Calculated properties

| Crystal | Space group | Case | Functional | Remark | Result |
|---|---|---|---|---|---|
| Al3Zr | I4/mmm | W on Al's site, the 4c Al site, D023 structure | PBEsol + defect scattering theory | not checked against measurements | direction-averaged residual resistivity per atomic percent in the dilute limit 40.1 μΩ cm per at.% |
| Si-O hydrolysis step in acidic wet etching of SiO2 (modeled by the Si(OSiH3)F2-OSiH3 cluster) with aqueous H3O⁺ | - | 3 further explicit waters, etchant at 1 mol/L, associative path | LC-ωPBE-D3(BJ)/SMD//B3LYP-D4 | this method missed its lab check; probably too high, as the hydronium must stay beside the bond | G_rel of the reactant complex (RC) at 25 °C, with the infinitely separated reactants set to zero 39.6 kJ mol⁻¹; G_rel of the 1st TS (forming Si–O bond, 25 °C, zero at separated reactants) 76.2 kJ mol⁻¹; Gibbs free energy of the first intermediate (adduct) relative to the separated reactants at 25 °C 69.8 kJ mol⁻¹; G(TS2) − G(separated reactants) for H transfer at 25 °C 76.9 kJ mol⁻¹; Gibbs energy ΔG of the 2nd intermediate (addition complex) relative to the infinitely separated reactants at 25 °C 76.3 kJ mol⁻¹; ΔG(INT3, adduct) vs. separated reactants at 25 °C 76.1 kJ mol⁻¹ |
| amorphous InGaZnO4 (cooled at 3 K/ps) | - | Ga atom (bonded to 5 O; to 4 O without the defect; 3.60 Å from the defect) at an O vacancy (charge 0; the missing O was bonded to 2 Ga and 1 Zn; nearest metals Zn at 1.4 Å, Ga at 1.6 Å, Ga at 2.6 Å, Ga at 3.2 Å and Zn at 3.5 Å) | LAK on r2SCAN geometries | such values missed their lab check; a learned potential made the glass | ⁷¹Ga quadrupole coupling constant (C_Q) 18.7 MHz |
| Sr4Ti3O10 in the Ruddlesden-Popper structure with 1 substitutional Hf on the Ti sublattice per 2-formula-unit cell | - | stress-free, space group C2/m, the ideal Ruddlesden-Popper cell's axes a ≤ b | LDA | the same calculation in r2SCAN+rVV10 missed its lab check | polar soft-mode frequency ωSM along a 97 cm⁻¹; frequency of the soft mode polarized along b 116 cm⁻¹; soft-mode frequency (E ∥ c) 132 cm⁻¹; a-axis soft-mode contribution normalized to the a-axis ionic dielectric constant 0.10; b-axis soft-mode contribution normalized to the b-axis ionic dielectric constant 0.51; soft-mode share of the c-axis lattice permittivity 0.18 |
| unsupported 3-cation-layer Hf0.5Zr0.5O2 (011) slab cleaved from the antipolar Pbca phase | - | indexed on a 10.0 × 5.2 × 5.1 Å cell, Hf and Zr in alternate planes, bare | one-shot HSE06 on r2SCAN+rVV10 orbitals and geometries | not checked against measurements | energy of the parent bulk crystal relative to the bulk monoclinic (P21/c) phase 54.8 meV per cation |
| Σ3 [1-10] (110)/(114) asymmetric tilt boundary in CsCl-type IrAl | - | - | r²SCAN | not checked against measurements | EGB 1.293 J/m^2; ΔV/A 0.48 Å |
| Si0.5Ge0.5(100)-(2×1) with its dimer atoms each bearing one Cl | - | etch step (*Ge)GeCl3 + Cl(g) → *Ge• + GeCl4(g) (Cl• breaking the last Ge-Ge back bond; once the site has reacted with 2 Cl2), at a site where one Ge atom starts bonded to Cl at 2.17, Cl at 2.17, Cl at 2.18, Ge at 2.57 Å, 1.22 nm² cell | transition-state theory on HSE06-D3(BJ)//r2SCAN+rVV10 with a CCSD(T) cluster correction | this method missed its lab check on barriers; a lower path may exist; includes the strain of a crowded layer; one random arrangement of the alloy; semilocal DFT tends to lower or remove radicals' barriers; without the halogen atom's spin-orbit coupling | base-10 logarithm of the forward rate per unoccupied site in s⁻¹, from the gas at 1 Torr, 25 °C -4.5; base-10 logarithm of the forward rate per unoccupied site in s⁻¹, from the gas at 1 Torr, 250 °C -0.8; base-10 logarithm of the forward rate per unoccupied site in s⁻¹, from the gas at 1 Torr, 600 °C 1.3 |
| initially clean Si(100)-p(2×2) with buckled dimers after adsorption of 3.4 HCl molecules per nm² | - | reaction HCl(g) → HCl(surface, split or whole), 1.18 nm² cell | RPBE//r2SCAN+rVV10 | r2SCAN+rVV10 missed its lab check on metals | integral reaction energy at this coverage, averaged from zero coverage -2.38 eV; ΔEr averaged over the coverage interval starting at 1.7 nm⁻² and ending at this coverage -2.41 eV |
| P42/nmc tetragonal Hf0.5Zr0.5O2, Y on 12.5% of cation sites, compensating O vacancies on 3.12% of O sites | - | clamped to the polar phase's (111) plane at +2% biaxial strain, in its own lowest orientation, one quasi-random Hf14Zr14Y4O62 cell | r2SCAN+rVV10 | the tetragonal cell is distorted, and is tetragonal only on average | density (ρ) 7.738 g/cm3; effective polar-mode frequency 254 cm⁻¹ |
| clean Si(001)-2×1, strained by −3.0% in its plane | - | neutral C atom on Si's site, 2.22 nm² cell | r2SCAN+rVV10 | - | change in the cell's outward dipole (with C in the top atomic layer, from the slab with C in the ninth atomic layer) 0.05 e Å; change in the cell's outward dipole (with C in the second atomic layer, from the slab with C in the ninth atomic layer) -0.03 e Å; change in the cell's outward dipole (with C in the third atomic layer (between the dimer rows), from the slab with C in the ninth atomic layer) -0.04 e Å; change in the cell's outward dipole (with C in the fourth atomic layer (between the dimer rows), from the slab with C in the ninth atomic layer) -0.02 e Å; change in the cell's outward dipole (with C in the fourth atomic layer (under a dimer row), from the slab with C in the ninth atomic layer) 0.01 e Å; change in the cell's outward dipole (with C in the sixth atomic layer, from the slab with C in the ninth atomic layer) 0.02 e Å |
| aqueous cleavage of the Si-Si bond of SiH2-SiH2 in the ring SiH2(SiH2)3 (a cluster model of amorphous silicon) by F⁻ | - | 3 further explicit waters, etchant at 1 mol/L, associative path | ωB97M-V/SMD//B3LYP-D4 | this method missed its lab check | gas-phase electronic contribution to the activation free energy at 25 °C -83.7 kJ mol⁻¹; implicit solvation contribution to the free energy barrier at 25 °C 67.9 kJ mol⁻¹; zero-point energy contribution to the Gibbs free energy of activation at 25 °C 9.9 kJ mol⁻¹; ΔH‡_thermal (25 °C, excl. ZPE) -2.0 kJ mol⁻¹; -TΔS term in the Gibbs free energy barrier at 25 °C 57.6 kJ mol⁻¹ |
| polar Pca2_1 Hf0.5Zr0.5O2(001) slab between the (110) faces of two molybdenum electrodes shorted together | - | 8 cation planes thick, ordered alloy, bcc Mo strained to fit the film, abrupt single-domain model, polarization counted from cubic fluorite, with 1/2 O removed and 1/2 N added for each outermost cation at its top interface, at the top electrode | PBEsol on r2SCAN+rVV10 geometries | the same calculation in r2SCAN+rVV10 missed its lab check; includes any change in the interface's bonding | Φn(P away from electrode) − Φn(P toward electrode) 0.14 eV |
| bare Ir(111) | - | surface Ir atom (bonded to 9 Ir, and to C of the adsorbate; 0.1 Å above the adsorbate-free surface's top heavy atom) beside intact adsorbed HCHO, coverage 0.98 per nm² | r2SCAN on r2SCAN+rVV10 geometries | at best metastable, as a reacted form is lower | Bader charge on Ir in the ground state 0.05 e; final-state partial charge on Ir from Bader analysis, including the charge of the core hole -0.13 e |
| intermediate 1 for Si-N cleavage of Si(OH)3-NHSiH3 (Si3N4 cluster model) by NH3 in aqueous solution | - | 3 further explicit waters, etchant at 1 mol/L, associative path; at this point: adduct | B3LYP-D4/C-PCM | - | d(Si–N) for the bond to the leaving group 1.742 Å |
| MoSi2–N–MoSi2 sandwich with C11b-structure (110) leads and 11.3 interlayer atoms per nm² | - | listed from the bottom up, close-packed rows parallel | PBEsol | the same calculation in r2SCAN missed its lab check; an idealized interface; the parted faces rebuild; a lower structure may exist | W_sep at the weakest cut 2.26 J/m^2 |
| clean TiN(100) surface | - | reaction [C6H5N]H* + Hf(NMe2)4 → [C6H5N]Hf(NMe2)3* + HNMe2 (Hf(NMe2)4 = tetrakis(dimethylamido)hafnium) at a full inhibitor layer of aniline (bound by aniline → C6H6N* + ½ H2; 4.5 per nm²), less one molecule per cell,, 1.78 nm² cell, gas at 10 Pa | transition-state theory on optB88-vdW//r2SCAN+rVV10 | not checked against measurements; from a constrained structure, not a true saddle; with estimated vibrations | log10(net TOF / s⁻¹) at 150 °C, without competing reactions -15.4; log10(net TOF / s⁻¹) at 250 °C, without competing reactions -12.9; log10(net TOF / s⁻¹) at 350 °C, without competing reactions -11.6 |
| Ti2Cu | I4/mmm | r2SCAN structure | PBEsol + Boltzmann transport with a constant mean free path | not checked against measurements | transverse ordinary magnetoresistance Δρ/ρ0 (three-axis mean, B × mean free path = 100 T·nm) 0.83 %; transverse ordinary magnetoresistance Δρ/ρ0 (three-axis mean, B × mean free path = 1000 T·nm) 31 %; longitudinal Lorentz-force magnetoresistance Δρ/ρ0 (three-axis mean, B × mean free path = 100 T nm) 0.52 %; longitudinal Lorentz-force magnetoresistance Δρ/ρ0 (three-axis mean, B × mean free path = 1000 T nm) 16 % |
| HfCl4 adsorbed on β-Si3N4(0001) with 6.0 Si-H and 6.0 NH per nm² | - | coverage 0.67 per nm², intact | RPA@PBEsol//r2SCAN+rVV10 | not checked against measurements | ΔE_ads (negative means binding) -0.49 eV |
| an antiparallel bilayer of MoSe2 on WSe2 in AbA BaB stacking | - | sites lettered from the bottom, anions in capitals, strained to a common lattice, in an applied vertical field D/ε0, positive upward, atoms held fixed, steps are vacuum above minus below, without the applied field's own drop | r2SCAN+rVV10 | not checked against measurements | potential step at an applied field of -2 V/nm -2254.3 mV; potential step at an applied field of -1 V/nm -1144.4 mV; potential step at an applied field of -0.4 V/nm -478.5 mV; potential step at an applied field of 0 V/nm -34.7 mV; potential step at an applied field of 0.4 V/nm 409.0 mV; potential step at an applied field of 1 V/nm 1074.5 mV |
| aqueous oxidation of the Si-C bond of Si(OSiH3)3-CH3 (a cluster model of a low-k organosilicate) by peracetic acid | - | 3 further explicit waters, etchant at 1 mol/L, multistep oxidation | ωB97M-V/C-PCM//B3LYP-D4 | this method missed its lab check; the change with temperature is unreliable; probably too high, as this functional overestimates saddles with a long O-O bond | decadic logarithm of the Eyring–Polanyi rate per bond in s⁻¹ at 80 °C with etchant at 1 mol dm⁻³ -15.7 |
| neutral loss of NH2 on electron ionization of gaseous MoF3(NH2) (products: MoF3⁺ + NH2 + 2 e⁻) | - | - | B2GP-PLYP-D3(BJ)//ωB97X-D3(BJ) | not checked against measurements | thermodynamic threshold energy at 0 K 12.42 eV |
| (101)-oriented alpha-cristobalite SiO2 with 4.9 Q3 Si-OH surface sites per nm² | - | band of the O-H stretch of OH bonded to Si (4 modes per cell), 1.6 nm² cell | r2SCAN+rVV10 | - | d_avg of the bonds involved in the stretching mode 0.964 Å; bond-projected interatomic force constant in Cartesian coordinates 48.8 eV/Å² |
| the reaction CH2NC* + O* → CHNC* + OH* on Mo(111) | - | - | harmonic transition-state theory on RPBE//rev-vdW-DF2 | - | base-10 logarithm of the per-site forward rate constant in s⁻¹ at 200 °C and unit coverages 4.7; base-10 logarithm of the per-site forward rate constant in s⁻¹ at 300 °C and unit coverages 6.2; base-10 logarithm of the per-site forward rate constant in s⁻¹ at 400 °C and unit coverages 7.2; base-10 logarithm of the per-site reverse rate constant in s⁻¹ at 300 °C and unit coverages 5.7 |
| wurtzite-phase Al0.67Sc0.33N(0001) layer between two vanadium (001) contacts held at the same potential | - | 8 cation planes thick, ordered alloy with zigzag chains of the rarer cation, bcc V strained to fit the film, single domain | r2SCAN+rVV10 | not checked against measurements | minimum in-plane principal strain applied to the electrode to match the film (positive for tension) -5.4 %; higher principal misfit strain in the electrode fitted to the film (+ tensile, − compressive) -1.2 % |